compound	symmetry	system	theory	remark	result
gaseous NiCp2	-	name: bis(cyclopentadienyl)nickel	B2GP-PLYP-D3(BJ)//ωB97X-D3(BJ)	not checked against measurements	vertical electron affinity 0.64 eV; adiabatic electron affinity (the anion is rearranged) 1.23 eV; anion vertical detachment energy (the anion is rearranged) 2.18 eV
H-passivated GaP(001) 2×2 surface	-	reaction InCH3(g) → InCH3* (adsorption of a growth species), one H on each dimer, 1.18 nm² cell	r2SCAN+rVV10	its k-points omit Γ, so the gap may be too wide	computed gap of the thin slab with its surface states (before adsorption) 1.89 eV; computed gap of the thin slab with its surface states (with the molecule adsorbed) 1.59 eV
interstitial Si inside the layer in free-standing monolayer 2H-MoSe2	-	-	HSE06	the same atoms are lower as another defect; not checked against measurements	binding energy of the free neutral atom to the sheet (positive if bound) 1.56 eV
monoclinic HfO2	-	Mo_i center, most favourable atomic arrangement for each defect charge	HSE06	the supercell may bias an open shell's anisotropy; not checked against measurements	slope of the formation energy with tensile biaxial strain in the (001) plane (charge +1, Fermi level at the valence band top) -77 meV/%; slope of the formation energy with tensile strain under uniaxial stress along [100] (charge +1, Fermi level at the valence band top) -73 meV/%
an isolated pair of neutral Ar and Kr atoms	-	lowest electronic state found, spin-unrestricted	scalar-relativistic CCSD(T)	unlike r2SCAN's	net number of unpaired spins (1.1 Å apart) 0.00
1T-RhTe2	P-3m1	geometry optimized at the r²SCAN level	PBEsol + Boltzmann transport with a constant mean free path	the same calculation in r2SCAN missed its lab check; without dispersion, so weakly bound layers or chains may lie too far apart	ordinary weak-field Hall coefficient at 295 K (negative if electron-like) (field along a) 1.19 ×10⁻¹⁰ m³/C; ordinary weak-field Hall coefficient at 295 K (negative if electron-like) (field along c) 3.62 ×10⁻¹⁰ m³/C; ordinary weak-field Hall coefficient at 295 K (negative if electron-like) (averaged over directions) 2.00 ×10⁻¹⁰ m³/C
BBB(ads) → B2(ads) + B(ads) on Ni-terminated δ-Ni2Si(100) (axes b < a < c)	-	-	rev-vdW-DF2	not checked against measurements	reaction energy (each species adsorbed separately) 0.53 eV
Si0.5Ge0.5(100)-2×1 capped with one F per dimer atom	-	etch step (*Ge)(*GeF)(*Si)SiF + HF(g) → (*Ge)(*Si)SiF2 + *GeHF (HF breaking the Si-Ge dimer bond), bonded neighbors of one Si in the initial state: F (1.59 Å), Si (2.36 Å), Ge (2.39 Å), Ge (2.47 Å), lateral cell area 1.22 nm²	transition-state theory on RPBE//r2SCAN+rVV10	r2SCAN+rVV10 missed its lab check on barriers; one random arrangement of the alloy	log10 of the rate of crossing the barrier in s⁻¹ (from the gas at 1 Torr, per free site, 25 °C) -17.5; log10 of the rate of crossing the barrier in s⁻¹ (from the gas at 1 Torr, per free site, 250 °C) -8.7; log10 of the rate of crossing the barrier in s⁻¹ (from the gas at 1 Torr, per free site, 600 °C) -3.9
InGaZnO4	P2/m	Hf on In's site next to a vacancy of Zn, with its cations ordered, in its lowest form at each charge	r²SCAN	not checked against measurements	relaxation volume (charge -1, Fermi level at the valence band top) -3.4 Å³; relaxation volume (charge -1, Fermi level at the conduction band bottom) -6.6 Å³; slope of the formation energy with tensile biaxial strain in the (001) plane (charge -1, Fermi level at the valence band top) -79 meV/%; slope of the formation energy with tensile strain under uniaxial stress along [100] (charge -1, Fermi level at the valence band top) -41 meV/%
Al3YN4	Cm	Cr_Al center, ordered-alloy cell, site 2a, N coordination number 4, mean interatomic distance to these N atoms 1.95 Å	r2SCAN with HSE06 band edges	this method missed its lab check on levels	zero phonon line (hole capture at charge 0) 2.10 eV; relaxation energy (hole capture at charge 0) 0.73 eV; mean phonon energy (hole capture at charge 0) 71 meV; lower bound on the Huang Rhys factor (hole capture at charge 0) 10.3; classical barrier to nonradiative capture (hole capture at charge 0) 0.64 eV; emission width at 300 K (hole capture at charge 0) 0.57 eV
α-quartz GeO2	P3_121	Ta_Ge center	DD-RSH-CAM	this method missed its lab check	highest stable charge 1 e; lowest stable charge -1 e
the aqueous cleavage of the Si-Si bond of Si(SiH3)(CH3)(OH)-SiH3 (a cluster model of silicon with carbon) by water	-	3 further explicit waters, in pure water, direct path with no adduct	ωB97M-V/SMD//B3LYP-D4	this method missed its lab check; in ωB97M-V/SMD it lies below a neighboring minimum, so is no barrier from that side	Gibbs energy of the second transition state relative to the separated reactants (2 H transfers, 25 °C) 77.9 kJ/mol
Zr(OEt)4 adsorbed on α-cristobalite SiO2(101) with 4.9 single silanols per nm²	-	not dissociated, surface concentration 0.61E14 cm-2	ωB97M-V//r2SCAN+rVV10	the same calculation in r2SCAN+rVV10 missed its lab check; counts from the monomer, though the vapour can be largely dimers	adsorption energy (negative if bound) -1.48 eV
the gas-phase ion-pair formation e⁻ + Nb(NMe2) → Nb⁺ + NMe2⁻ + e⁻	-	-	r2SCAN-D4//ωB97X-D3(BJ)	not checked against measurements; an atom's spin-orbit lowering may be too small	thermochemical threshold energy at 0 K 10.01 eV
gas-phase dissociation SiCl2(NMe2) → SiCl(NMe2) + Cl	-	-	CCSD(T)//ωB97X-D3(BJ)	not checked against measurements	bond dissociation energy at 0 K 2.60 eV
single Sn_Al defect 4.0 Å beneath the Al-terminated Al3Ti(110) surface	-	-	rev-vdW-DF2	-	height of Sn above the clean surface's top atoms -3.92 Å; displacement of Sn from the lattice site 0.04 Å; distance from Sn to the nearest Ti 2.74 Å; distance from Sn to the nearest Al 2.92 Å; Bader charge of Sn -0.99 e; largest displacement of a host atom 0.09 Å
MoCl3⁻ + S dissociation channel of electron attachment to an isolated MoSCl3 molecule	-	-	r2SCAN-D4//ωB97X-D3(BJ)	not checked against measurements	thermochemical threshold energy at 0 K 2.02 eV
gaseous VMe3	-	name: trimethylvanadium	ωB97X-D3(BJ)	-	V-C distance (center to ligand) 2.055 Å; smallest C-V-C angle 119 degrees; largest C-V-C angle 120 degrees
beta-Si3N4	-	nearest-neighbor H_i–Al_Si pair, charge -1, spin 1/2, about Cs symmetry, nucleus: Al with 4 N at 1.83 to 1.84 Å, part of the defect, 2.59 Å from the atom with the most spin	DD-PBE0 on HSE06 geometries	this charge is never the stable one; the isotropic part lacks core polarization	isotropic ²⁷Al hyperfine coupling a -1.15 MHz; axial ²⁷Al hyperfine coupling b (A∥ = a + 2b) 0.55 MHz
clean (111) surface of copper	-	reaction Ta(NMe2)5 → C10H29N5Ta* + H* (by C-H scission; Ta(NMe2)5 = pentakis(dimethylamido)tantalum), 0.88 nm² supercell	r2SCAN+rVV10	crowded by its periodic images	Bader charge of the reacting Cu atom at the transition state 0.05 e; Bader charge of the reacting C atom at the transition state 0.57 e; Bader charge of the reacting H atom at the transition state -0.25 e
alpha-GaN	-	nearest-neighbor H_i–P_N pair, charge +1, Cs symmetry, local vibrational mode: the 4th highest of 6 found about its light atoms, in a phonon gap	r²SCAN	its lab check passed, but had no case like this; the structure may be metastable in r2SCAN	isotope shift of the harmonic wavenumber (D in place of the defect's H) -91.3 cm-1; harmonic H/D wavenumber ratio (D in place of the defect's H) 1.220; isotope shift of the harmonic wavenumber (¹⁵N in place of ¹⁴N at an N 1.02 Å from the defect's H) -6.3 cm-1
the gas-phase dissociative ionization e⁻ + FeCpEt(CO) → FeEt(CO) + Cp⁺ + 2 e⁻	-	-	PBE0-D3(BJ)//ωB97X-D3(BJ)	not checked against measurements; a ground state's spin is unsure	thermochemical threshold energy at 0 K 11.13 eV
vapor-phase ligand metathesis of NiCl2 with Al(CH3)3 giving Ni(CH3)Cl and Al(CH3)2Cl	-	-	ωB97X-D3(BJ)	-	reaction entropy at 298 K and 1 bar 27.7 J/(mol K); zero-point contribution to the reaction enthalpy 0.0 kJ/mol
bare Ir(111)	-	C atom (bonded to 3 H and Si; one of 3 alike) of intact adsorbed SiMe3Cl, coverage 0.98 per nm²	PBEsol ΔSCF on r2SCAN+rVV10 geometries	its lab check passed, but had no case like this; at best metastable, as a reacted form is lower	core-level C 1s binding energy (from the Fermi level, calibrated to one measured line) 283.85 eV